Relaxed structures from a DFT study of Se on N's site at the threading edge (a-type) dislocation in AlN (P63mc)

They can include metastable forms and reference structures, such as a clean host or a free molecule. Learned potentials proposed many of the starting structures, and made any amorphous part.

The defect in the perfect supercell (Al336N335Se, net moment 1 μB), relaxed in r2SCAN:
672
Lattice="17.088 -18.8346 0 20.1949 18.8346 0 0 0 9.9566" pbc="T T T"
Al 21.799 -14.388 0.004
Al 6.205 1.858 0.004
Al 16.821 -16.881 0.099
Al 1.558 -1.207 0.1
Al 3.581 2.068 0.161
N 15.514 -14.332 1.881
N 18.639 -14.341 1.873
N 21.769 -14.302 1.921
N 10.866 -11.656 1.884
N 17.08 -11.65 1.884
N 13.969 -11.648 1.884
N 20.196 -11.646 1.882
N 23.317 -11.64 1.882
N 9.317 -8.97 1.884
N 12.421 -8.963 1.884
N 15.53 -8.963 1.883
N 18.64 -8.963 1.883
N 21.751 -8.962 1.884
N 24.863 -8.959 1.883
N 7.767 -6.283 1.883
N 10.872 -6.277 1.883
N 13.979 -6.275 1.884
N 17.087 -6.275 1.883
N 20.195 -6.275 1.884
N 23.303 -6.275 1.884
N 26.411 -6.274 1.884
N 29.517 -6.277 1.884
N 6.216 -3.597 1.883
N 9.323 -3.59 1.883
N 12.429 -3.587 1.884
N 15.535 -3.587 1.884
N 18.642 -3.587 1.884
N 21.748 -3.587 1.884
N 24.854 -3.587 1.884
N 27.961 -3.587 1.884
N 31.066 -3.589 1.885
N 4.666 -0.902 1.873
N 7.778 -0.901 1.882
N 10.88 -0.897 1.884
N 13.985 -0.897 1.884
N 17.09 -0.898 1.884
N 20.195 -0.898 1.884
N 23.3 -0.898 1.884
N 26.405 -0.897 1.884
N 29.51 -0.897 1.885
N 32.614 -0.897 1.886
N 35.72 -0.902 1.883
N 6.264 1.789 1.921
N 9.345 1.798 1.882
N 12.439 1.795 1.883
N 15.54 1.793 1.883
N 18.643 1.792 1.884
N 21.747 1.792 1.884
N 24.851 1.792 1.884
N 27.953 1.793 1.884
N 31.054 1.796 1.885
N 34.15 1.799 1.882
N 7.784 4.495 1.877
N 10.888 4.49 1.882
N 13.989 4.485 1.883
N 17.092 4.482 1.883
N 20.195 4.481 1.884
N 23.299 4.481 1.884
N 26.403 4.482 1.884
N 29.506 4.485 1.884
N 32.608 4.49 1.885
N 9.333 7.184 1.882
N 12.436 7.178 1.883
N 15.538 7.173 1.883
N 18.642 7.17 1.884
N 21.747 7.169 1.884
N 24.853 7.17 1.884
N 27.958 7.173 1.884
N 10.88 9.871 1.883
N 13.984 9.866 1.884
N 17.087 9.859 1.884
N 20.194 9.856 1.884
N 23.301 9.856 1.884
N 26.408 9.858 1.884
N 18.637 12.542 1.885
N 21.747 12.541 1.885
N 24.857 12.541 1.884
N 15.534 12.553 1.884
N 17.084 15.241 1.886
N 20.186 15.223 1.882
N 23.306 15.221 1.881
N 17.037 -17.02 1.951
N 1.545 -0.95 1.951
N 3.123 1.804 2
Al 13.966 -15.238 2.475
Al 17.08 -15.199 2.486
Al 20.215 -15.2 2.49
Al 12.419 -12.549 2.474
Al 15.525 -12.536 2.475
Al 18.645 -12.54 2.466
Al 21.761 -12.522 2.48
Al 10.871 -9.862 2.474
Al 13.976 -9.854 2.474
Al 17.086 -9.856 2.473
Al 20.196 -9.857 2.472
Al 23.309 -9.854 2.473
Al 26.413 -9.861 2.473
Al 9.322 -7.176 2.473
Al 12.426 -7.17 2.473
Al 15.534 -7.169 2.473
Al 18.641 -7.171 2.473
Al 21.749 -7.171 2.473
Al 24.857 -7.17 2.473
Al 27.962 -7.173 2.473
Al 4.672 -4.502 2.475
Al 7.773 -4.489 2.473
Al 10.876 -4.483 2.473
Al 13.982 -4.481 2.473
Al 17.088 -4.482 2.473
Al 20.194 -4.483 2.473
Al 23.301 -4.484 2.474
Al 26.407 -4.484 2.474
Al 29.511 -4.486 2.474
Al 3.143 -1.823 2.486
Al 6.228 -1.798 2.466
Al 9.328 -1.795 2.472
Al 12.431 -1.793 2.473
Al 15.536 -1.793 2.473
Al 18.641 -1.794 2.473
Al 21.747 -1.795 2.474
Al 24.852 -1.795 2.474
Al 27.956 -1.795 2.474
Al 31.059 -1.797 2.475
Al 34.162 -1.802 2.475
Al 1.548 0.894 2.471
Al 4.71 0.892 2.49
Al 7.803 0.892 2.48
Al 10.887 0.899 2.473
Al 13.987 0.897 2.473
Al 17.09 0.895 2.473
Al 20.194 0.895 2.474
Al 23.298 0.894 2.474
Al 26.401 0.895 2.474
Al 29.502 0.895 2.475
Al 32.599 0.896 2.478
Al 35.681 0.883 2.494
Al 6.225 3.595 2.471
Al 9.332 3.591 2.467
Al 12.435 3.588 2.472
Al 15.538 3.586 2.473
Al 18.642 3.584 2.473
Al 21.747 3.584 2.474
Al 24.851 3.585 2.474
Al 27.955 3.586 2.474
Al 31.057 3.59 2.475
Al 7.775 6.287 2.467
Al 10.881 6.282 2.471
Al 13.984 6.277 2.473
Al 17.088 6.274 2.473
Al 20.194 6.273 2.474
Al 23.3 6.273 2.474
Al 26.405 6.275 2.474
Al 29.51 6.279 2.474
Al 12.429 8.969 2.473
Al 15.533 8.964 2.474
Al 18.64 8.961 2.474
Al 21.747 8.96 2.474
Al 24.855 8.962 2.474
Al 27.962 8.966 2.474
Al 17.082 11.649 2.475
Al 20.192 11.646 2.475
Al 23.303 11.647 2.474
Al 13.978 11.657 2.474
Al 26.414 11.65 2.474
Al 15.527 14.344 2.475
Al 18.629 14.33 2.478
Al 21.748 14.332 2.475
Al 20.158 17.006 2.494
N 13.971 -15.244 4.374
N 17.075 -15.213 4.365
N 20.196 -15.203 4.37
N 12.421 -12.552 4.373
N 15.525 -12.542 4.373
N 18.639 -12.539 4.367
N 21.755 -12.527 4.378
N 10.872 -9.864 4.373
N 13.976 -9.857 4.373
N 17.085 -9.856 4.372
N 20.195 -9.856 4.373
N 23.307 -9.853 4.373
N 26.413 -9.859 4.372
N 9.322 -7.177 4.373
N 12.426 -7.171 4.373
N 15.533 -7.17 4.373
N 18.641 -7.17 4.373
N 21.749 -7.17 4.373
N 24.857 -7.169 4.373
N 27.963 -7.172 4.373
N 4.667 -4.499 4.373
N 7.772 -4.49 4.372
N 10.876 -4.484 4.373
N 13.982 -4.482 4.373
N 17.088 -4.482 4.373
N 20.195 -4.482 4.373
N 23.301 -4.482 4.373
N 26.408 -4.482 4.373
N 29.513 -4.484 4.373
N 3.128 -1.821 4.365
N 6.226 -1.803 4.367
N 9.328 -1.797 4.373
N 12.432 -1.794 4.373
N 15.537 -1.794 4.373
N 18.642 -1.794 4.373
N 21.747 -1.794 4.373
N 24.853 -1.794 4.373
N 27.958 -1.794 4.373
N 31.062 -1.796 4.374
N 34.166 -1.799 4.377
N 1.538 0.888 4.415
N 4.698 0.877 4.37
N 7.795 0.89 4.378
N 10.887 0.897 4.373
N 13.987 0.896 4.373
N 17.091 0.896 4.373
N 20.195 0.895 4.373
N 23.299 0.895 4.373
N 26.403 0.895 4.373
N 29.506 0.895 4.374
N 32.606 0.895 4.376
N 35.69 0.883 4.374
N 6.227 3.596 4.371
N 9.334 3.588 4.366
N 12.436 3.588 4.372
N 15.539 3.586 4.372
N 18.643 3.585 4.373
N 21.747 3.585 4.373
N 24.852 3.585 4.373
N 27.957 3.586 4.373
N 31.061 3.588 4.374
N 7.774 6.29 4.366
N 10.881 6.282 4.371
N 13.984 6.278 4.372
N 17.089 6.275 4.373
N 20.195 6.274 4.373
N 23.301 6.274 4.373
N 26.406 6.275 4.373
N 29.512 6.278 4.373
N 12.43 8.97 4.372
N 15.534 8.965 4.373
N 18.64 8.963 4.373
N 21.747 8.963 4.373
N 24.855 8.963 4.373
N 27.962 8.965 4.373
N 13.98 11.658 4.373
N 17.083 11.652 4.373
N 20.192 11.651 4.374
N 23.302 11.651 4.373
N 26.412 11.651 4.373
N 15.529 14.346 4.374
N 18.632 14.336 4.376
N 21.745 14.34 4.374
N 20.163 17.014 4.374
Al 17.033 -17.01 4.895
Al 1.552 -0.959 4.895
Al 3.16 1.825 4.869
Al 7.784 4.495 4.949
Al 15.518 -14.33 4.965
Al 18.638 -14.327 4.96
Al 21.767 -14.324 4.953
Al 10.868 -11.656 4.963
Al 13.972 -11.648 4.962
Al 17.087 -11.648 4.96
Al 20.199 -11.649 4.967
Al 23.311 -11.647 4.966
Al 9.319 -8.969 4.962
Al 12.423 -8.962 4.962
Al 15.532 -8.961 4.962
Al 18.642 -8.963 4.963
Al 21.751 -8.964 4.963
Al 24.86 -8.963 4.963
Al 7.769 -6.282 4.962
Al 10.874 -6.276 4.962
Al 13.98 -6.274 4.962
Al 17.088 -6.275 4.962
Al 20.195 -6.276 4.962
Al 23.302 -6.276 4.963
Al 26.409 -6.276 4.963
Al 29.514 -6.279 4.963
Al 6.221 -3.593 4.96
Al 9.324 -3.587 4.963
Al 12.429 -3.585 4.962
Al 15.535 -3.586 4.962
Al 18.641 -3.587 4.962
Al 21.747 -3.588 4.963
Al 24.853 -3.588 4.963
Al 27.959 -3.588 4.963
Al 31.064 -3.59 4.963
Al 4.677 -0.91 4.96
Al 7.777 -0.897 4.967
Al 10.879 -0.895 4.963
Al 13.983 -0.896 4.962
Al 17.089 -0.897 4.962
Al 20.194 -0.898 4.963
Al 23.299 -0.898 4.963
Al 26.404 -0.898 4.963
Al 29.508 -0.898 4.964
Al 32.611 -0.9 4.965
Al 35.714 -0.906 4.975
Al 6.245 1.799 4.953
Al 9.336 1.797 4.966
Al 12.435 1.795 4.963
Al 15.538 1.793 4.962
Al 18.642 1.791 4.963
Al 21.746 1.791 4.963
Al 24.85 1.792 4.963
Al 27.953 1.793 4.963
Al 31.053 1.795 4.964
Al 34.149 1.799 4.969
Al 10.882 4.487 4.959
Al 13.986 4.484 4.962
Al 17.09 4.481 4.962
Al 20.194 4.48 4.963
Al 23.299 4.481 4.963
Al 26.403 4.482 4.963
Al 29.507 4.486 4.963
Al 32.611 4.491 4.963
Al 9.327 7.18 4.959
Al 12.431 7.176 4.961
Al 15.535 7.171 4.962
Al 18.641 7.169 4.963
Al 21.747 7.169 4.963
Al 24.853 7.17 4.963
Al 27.958 7.173 4.963
Al 10.877 9.868 4.962
Al 13.981 9.864 4.962
Al 17.086 9.858 4.963
Al 20.193 9.856 4.963
Al 23.301 9.857 4.963
Al 26.409 9.859 4.963
Al 18.636 12.541 4.964
Al 21.748 12.543 4.963
Al 24.859 12.543 4.962
Al 15.531 12.551 4.963
Al 17.08 15.239 4.965
Al 20.186 15.222 4.969
Al 23.31 15.223 4.965
N 17.039 -17.014 6.785
N 21.764 -14.338 6.843
N 1.551 -0.951 6.785
N 3.153 1.822 6.753
N 6.231 1.803 6.843
N 7.796 4.502 6.838
N 15.514 -14.336 6.862
N 18.622 -14.342 6.85
N 10.866 -11.656 6.862
N 17.082 -11.651 6.86
N 20.196 -11.658 6.867
N 23.311 -11.652 6.865
N 13.969 -11.649 6.86
N 9.317 -8.969 6.862
N 12.421 -8.963 6.861
N 15.531 -8.963 6.862
N 18.642 -8.966 6.862
N 21.75 -8.966 6.862
N 24.86 -8.963 6.862
N 7.767 -6.282 6.862
N 10.872 -6.276 6.862
N 13.979 -6.275 6.862
N 17.088 -6.276 6.862
N 20.195 -6.276 6.862
N 23.302 -6.276 6.862
N 26.41 -6.275 6.862
N 29.517 -6.277 6.862
N 6.216 -3.595 6.86
N 9.321 -3.587 6.862
N 12.428 -3.586 6.862
N 15.535 -3.587 6.862
N 18.642 -3.587 6.862
N 21.748 -3.587 6.862
N 24.854 -3.587 6.862
N 27.961 -3.587 6.862
N 31.067 -3.588 6.863
N 4.657 -0.916 6.85
N 7.768 -0.894 6.867
N 10.877 -0.896 6.862
N 13.983 -0.897 6.862
N 17.089 -0.898 6.862
N 20.195 -0.898 6.862
N 23.3 -0.898 6.862
N 26.405 -0.898 6.862
N 29.511 -0.897 6.863
N 32.618 -0.898 6.864
N 35.729 -0.897 6.878
N 9.331 1.799 6.865
N 12.435 1.795 6.862
N 15.539 1.793 6.862
N 18.643 1.792 6.862
N 21.747 1.791 6.862
N 24.851 1.792 6.862
N 27.954 1.793 6.862
N 31.055 1.796 6.862
N 34.157 1.799 6.867
N 10.889 4.49 6.858
N 13.989 4.485 6.861
N 17.091 4.482 6.862
N 20.195 4.481 6.862
N 23.299 4.481 6.862
N 26.403 4.482 6.862
N 29.507 4.485 6.862
N 32.608 4.49 6.862
N 9.333 7.185 6.858
N 12.435 7.178 6.86
N 15.538 7.173 6.861
N 18.642 7.17 6.862
N 21.747 7.169 6.862
N 24.853 7.17 6.862
N 27.958 7.173 6.862
N 10.88 9.871 6.861
N 13.984 9.866 6.862
N 17.088 9.859 6.862
N 20.194 9.856 6.862
N 23.301 9.856 6.862
N 26.408 9.858 6.861
N 18.638 12.544 6.862
N 21.746 12.541 6.862
N 24.857 12.541 6.86
N 15.534 12.554 6.863
N 17.085 15.244 6.864
N 20.189 15.228 6.867
N 23.303 15.223 6.862
Al 1.562 0.902 6.992
Al 17.072 -15.233 7.438
Al 20.201 -15.23 7.416
Al 15.526 -12.537 7.447
Al 4.671 -4.501 7.447
Al 3.11 -1.813 7.438
Al 4.677 0.895 7.416
Al 32.603 0.896 7.45
Al 35.717 0.907 7.443
Al 6.242 3.605 7.424
Al 9.333 3.595 7.448
Al 7.779 6.286 7.448
Al 10.881 6.282 7.449
Al 18.631 14.334 7.45
Al 20.197 17.025 7.443
Al 13.965 -15.237 7.451
Al 21.759 -12.558 7.464
Al 12.419 -12.549 7.451
Al 18.64 -12.548 7.454
Al 10.871 -9.862 7.451
Al 13.976 -9.855 7.451
Al 17.087 -9.857 7.451
Al 20.198 -9.864 7.454
Al 23.306 -9.862 7.453
Al 26.413 -9.861 7.45
Al 9.322 -7.175 7.451
Al 12.426 -7.169 7.451
Al 15.534 -7.169 7.451
Al 18.642 -7.173 7.452
Al 21.749 -7.174 7.452
Al 24.856 -7.173 7.452
Al 27.962 -7.174 7.451
Al 7.772 -4.487 7.451
Al 10.875 -4.481 7.452
Al 13.981 -4.481 7.452
Al 17.088 -4.483 7.452
Al 20.195 -4.484 7.452
Al 23.3 -4.484 7.452
Al 26.406 -4.484 7.452
Al 29.512 -4.486 7.452
Al 6.219 -1.798 7.454
Al 9.322 -1.79 7.454
Al 12.428 -1.792 7.452
Al 15.535 -1.793 7.452
Al 18.641 -1.795 7.452
Al 21.747 -1.795 7.452
Al 24.852 -1.795 7.452
Al 27.957 -1.795 7.452
Al 31.061 -1.797 7.453
Al 34.168 -1.798 7.457
Al 7.77 0.908 7.464
Al 10.879 0.9 7.453
Al 13.984 0.897 7.452
Al 17.089 0.895 7.452
Al 20.194 0.894 7.452
Al 23.298 0.894 7.452
Al 26.402 0.895 7.452
Al 29.504 0.896 7.452
Al 12.435 3.588 7.45
Al 15.538 3.586 7.451
Al 18.642 3.584 7.452
Al 21.747 3.584 7.452
Al 24.851 3.585 7.452
Al 27.955 3.586 7.452
Al 31.057 3.59 7.452
Al 13.984 6.277 7.451
Al 17.088 6.274 7.451
Al 20.194 6.273 7.452
Al 23.3 6.273 7.452
Al 26.405 6.275 7.452
Al 29.51 6.279 7.452
Al 12.429 8.969 7.451
Al 15.533 8.964 7.451
Al 18.639 8.961 7.452
Al 21.747 8.96 7.452
Al 24.855 8.962 7.451
Al 27.962 8.966 7.451
Al 17.082 11.649 7.452
Al 20.192 11.647 7.451
Al 23.304 11.648 7.451
Al 13.979 11.657 7.452
Al 26.413 11.651 7.451
Al 15.528 14.346 7.453
Al 21.748 14.331 7.451
N 17.024 -15.183 9.35
N 20.181 -15.143 9.29
N 15.514 -12.516 9.346
N 26.417 -9.854 9.35
N 13.973 -9.849 9.35
N 4.683 -4.522 9.346
N 3.129 -1.881 9.35
N 4.742 0.834 9.29
N 32.583 0.891 9.349
Se 1.645 0.95 9.325
N 6.3 3.638 9.297
N 9.352 3.596 9.348
N 12.442 3.588 9.349
N 7.79 6.303 9.348
N 10.886 6.285 9.349
N 26.417 11.644 9.35
N 18.617 14.319 9.349
N 13.955 -15.237 9.354
N 21.767 -12.555 9.361
N 12.417 -12.548 9.351
N 18.628 -12.532 9.351
N 10.871 -9.863 9.351
N 17.083 -9.85 9.35
N 20.197 -9.862 9.352
N 23.307 -9.855 9.351
N 9.323 -7.178 9.351
N 12.425 -7.168 9.351
N 15.533 -7.167 9.351
N 18.642 -7.171 9.351
N 21.749 -7.171 9.351
N 24.857 -7.169 9.351
N 27.963 -7.171 9.351
N 7.776 -4.494 9.35
N 10.876 -4.482 9.351
N 13.981 -4.481 9.351
N 17.088 -4.482 9.351
N 20.195 -4.483 9.351
N 23.301 -4.483 9.351
N 26.407 -4.483 9.351
N 29.512 -4.485 9.351
N 6.227 -1.816 9.351
N 9.323 -1.791 9.352
N 12.43 -1.793 9.351
N 15.536 -1.794 9.351
N 18.642 -1.794 9.351
N 21.747 -1.794 9.351
N 24.852 -1.794 9.351
N 27.957 -1.795 9.352
N 31.06 -1.798 9.352
N 34.166 -1.799 9.355
N 7.776 0.915 9.361
N 10.885 0.898 9.351
N 13.987 0.896 9.351
N 17.091 0.895 9.351
N 20.195 0.895 9.351
N 23.299 0.895 9.351
N 26.401 0.895 9.351
N 29.499 0.894 9.351
N 35.657 0.905 9.354
N 15.541 3.586 9.35
N 18.643 3.584 9.351
N 21.747 3.584 9.351
N 24.852 3.585 9.351
N 27.955 3.586 9.351
N 31.055 3.588 9.352
N 13.986 6.277 9.35
N 17.089 6.274 9.351
N 20.195 6.273 9.351
N 23.3 6.273 9.351
N 26.406 6.274 9.351
N 29.51 6.278 9.351
N 12.431 8.972 9.35
N 15.533 8.964 9.351
N 18.639 8.961 9.351
N 21.747 8.961 9.351
N 24.856 8.961 9.351
N 27.963 8.963 9.351
N 17.079 11.646 9.351
N 20.189 11.645 9.352
N 23.304 11.645 9.351
N 13.979 11.658 9.351
N 15.527 14.346 9.352
N 21.744 14.323 9.354
N 20.166 16.974 9.354
Al 15.484 -14.287 9.938
Al 18.634 -14.328 9.923
Al 10.864 -11.653 9.941
Al 20.208 -11.665 9.937
Al 23.312 -11.654 9.938
Al 13.963 -11.634 9.941
Al 17.082 -11.639 9.939
Al 9.318 -8.969 9.941
Al 12.421 -8.958 9.941
Al 15.531 -8.958 9.94
Al 18.645 -8.965 9.94
Al 21.752 -8.967 9.94
Al 24.86 -8.964 9.94
Al 7.771 -6.284 9.94
Al 10.873 -6.273 9.94
Al 13.98 -6.272 9.94
Al 17.089 -6.275 9.94
Al 20.196 -6.277 9.94
Al 23.302 -6.277 9.94
Al 26.409 -6.277 9.941
Al 29.514 -6.279 9.941
Al 6.227 -3.601 9.939
Al 9.323 -3.583 9.94
Al 12.428 -3.584 9.94
Al 15.535 -3.586 9.94
Al 18.642 -3.587 9.941
Al 21.747 -3.588 9.941
Al 24.853 -3.588 9.941
Al 27.958 -3.588 9.941
Al 31.062 -3.591 9.942
Al 4.674 -0.913 9.923
Al 7.768 -0.881 9.937
Al 10.877 -0.893 9.94
Al 13.983 -0.896 9.94
Al 17.089 -0.898 9.94
Al 20.194 -0.898 9.941
Al 23.299 -0.899 9.941
Al 26.403 -0.899 9.941
Al 29.506 -0.899 9.941
Al 32.608 -0.902 9.942
Al 35.718 -0.903 9.941
Al 9.33 1.801 9.938
Al 12.434 1.795 9.94
Al 15.538 1.793 9.94
Al 18.642 1.791 9.941
Al 21.746 1.791 9.941
Al 24.849 1.791 9.941
Al 27.949 1.793 9.942
Al 31.04 1.795 9.942
Al 34.103 1.802 9.939
Al 7.808 4.508 9.929
Al 10.893 4.49 9.939
Al 13.989 4.484 9.94
Al 17.09 4.481 9.941
Al 20.194 4.48 9.941
Al 23.299 4.48 9.941
Al 26.402 4.482 9.941
Al 29.503 4.486 9.942
Al 32.599 4.497 9.943
Al 9.335 7.188 9.939
Al 12.435 7.178 9.94
Al 15.536 7.171 9.941
Al 18.641 7.168 9.941
Al 21.747 7.167 9.941
Al 24.853 7.169 9.941
Al 27.958 7.172 9.941
Al 10.879 9.87 9.94
Al 13.982 9.864 9.941
Al 17.084 9.854 9.941
Al 20.192 9.852 9.941
Al 23.302 9.852 9.941
Al 26.411 9.855 9.941
Al 18.63 12.53 9.942
Al 21.747 12.529 9.943
Al 24.866 12.529 9.941
Al 15.53 12.55 9.941
Al 17.077 15.237 9.942
Al 20.166 15.18 9.939
Al 23.331 15.173 9.938
